Q: What does r2SCAN give for hexagonal rhenium trioxide (P6/mmm) (remark: the magnetic order is undecided)?
A: The net magnetic moment is 0.1 μB/atom.

Task: estimate the HSE06 result for orthorhombic Rb4CsGeAs3 (Pnma).
Answer: net magnetic moment 0.0 μB/atom

Task: estimate the r2SCAN result for rhombohedral Rh7As5Se11 (R3).
Answer: net magnetic moment 0.0 μB/atom

Task: estimate the r2SCAN result for orthorhombic Ge2ON2 (Amm2).
Answer: net magnetic moment 0.0 μB/atom

Task: estimate the r2SCAN result for tetragonal scandium zirconium nitride (Sc3Zr2N5) (I4/mmm).
Answer: net magnetic moment 0.0 μB/atom

Q: What does r2SCAN+rVV10 give for Ca4CoHf6Ti5O27F (P1)?
A: The net magnetic moment is 0.0 μB/atom.

Q: What does r2SCAN give for NdZn4 (Cmcm) (remark: 4f moments left out)?
A: The net magnetic moment is 0.0 μB/atom.

Task: estimate the r2SCAN result for LaTa3O9 (Pnma).
Answer: net magnetic moment 0.0 μB/atom